Simulation summary

A suspended 0.43 nm diameter [100]-oriented nanowire of Ir (iridium) (Fm-3m, no. 225) (4 atoms per repeat) was studied in r2SCAN (remark: this method missed its lab check on elements' work functions; magnetic here, unlike the bulk, perhaps spuriously), where its work function equals 4.92 eV.

the Σ43 (335)[1-10] symmetric tilt grain boundary in bcc Mo was studied in r2SCAN, where its largest cavity radius, center to nearest nucleus equals 2.10 Å.

La-doped wurtzite Al0.83Sc0.17N with La on 4.17% of cation sites (stress-free, one quasi-random Al38Sc8La2N48 cell) was studied in r2SCAN+rVV10 (remark: not checked against measurements), where its a-axis length equals 3.212 Å and its c-axis length equals 5.068 Å.

Within PBE0-D3(BJ)//ωB97X-D3(BJ), gaseous SnH2(iPr) (name: dihydrido(isopropyl)tin) (remark: not checked against measurements) is found to have a vertical ionization energy of 7.62 eV, an AIE of 6.91 eV, a vertical EA of 1.12 eV, an EA (adiabatic) of 1.72 eV and an anion VDE of 2.10 eV.

the D023 Al3Zr(114) / 7 atomic planes of Ta-terminated rock-salt TaN(111) / D023 Al3Zr(114) junction (listed from the bottom up, matched at 1:7:1 surface cells, strained by up to 3.5%, each crystal's close-packed rows turned from the last one's by 26° then 26°, the two leads aligned) was studied in r2SCAN (remark: an idealized interface), where its interlayer spacing at the TaN/top Al3Zr interface equals 2.39 Å, its d_min(N-Al) between the TaN and the top Al3Zr equals 3.50 Å, its d_min(Ta-Al) between the TaN and the top Al3Zr equals 2.64 Å and its d_min(Ta-Zr) between the TaN and the top Al3Zr equals 2.87 Å.

An O atom (of a hydroxyl; neighbours Zn at 1.97 Å (which has 4 O), In at 2.20 Å (6 O); H at 0.988 Å; 0.99 Å from the defect) at interstitial H (charge +1; as a hydroxyl; nearest metals Zn at 2.4 Å, In at 2.6 Å, Ga at 2.7 Å, In at 3.1 Å and In at 3.1 Å) in amorphous indium gallium zinc oxide with an atomic ratio of In:Ga:Zn = 3:1:1 was studied in r2SCAN with a full core hole (remark: such values missed their lab check; a learned potential made the glass), where its O K-edge XAS onset shift vs. the same atom in the defect-free structure equals 0.93 eV and its centre-of-gravity shift of the O K-edge absorption spectrum with respect to the same atom in the defect-free cell equals 0.82 eV.

Within scalar-relativistic Hartree-Fock, an isolated pair of neutral Pd and Ag atoms (lowest electronic state found, relative to the separate atoms) (remark: not checked against measurements) is found to have an interatomic potential at 2.4 Å of -0.067 eV.

An Au dopant on a Hf site in monoclinic hafnium oxide (net spin 1 μB at charge +2 and 0 μB at charge +1) was studied in HISS (remark: such values missed their lab check), where its emission bandwidth at 0 K for electron capture by a center of charge +2 equals 0.54 eV.

A C dopant on an O site complexed with a Si dopant on an Al site in alpha-alumina (charge -1, C1 symmetry) was studied in r2SCAN, where its C–Si bond length at the defect equals 1.721 Å and its net μ_spin equals 0 μB.

aqueous [Ce(NH3)(H2O)8]³⁺ (tricapped trigonal prismatic, doublet) was studied in ωB97M-V/SMD//B3LYP-D4 with no outer waters, where its IAO charge on Ce equals 1.49 e, its intrinsic atomic orbital charge on the ammonia ligand equals 0.21 e, its mean q_IAO per H₂O ligand equals 0.16 e, its most positive IAO partial charge among the hydrogen atoms equals 0.429 e and its Nα − Nβ on Ce equals 1.01.

A C atom (bonded to O and W; one of 5 alike) of intact adsorbed W(CO)6 on bare, unpassivated (100) MgO (coverage 0.71 per nm²) was studied in HSE06 ΔSCF on r2SCAN+rVV10 geometries (remark: its lab check passed, but had no case like this), where its carbon 1s ionisation energy referred to the adsorbate-free surface's vacuum level after calibration against a single measured line equals 291.36 eV.

Within HSE06, a substitutional Mn atom in Ge (germanium) (in its lowest form at each charge) is found to have a transition level ε(0/-1) measured from the VBM of 0.16 eV, a dε(0/-1)/dP, referenced to the VBM of 6 meV/GPa and a pressure coefficient of the energy separation from the (0/-1) level up to the CBM of 44 meV/GPa. As measured, Ge (Fd-3m) has a defect level above the valence band of 0.16 eV (for Mn, 300 K, acceptor).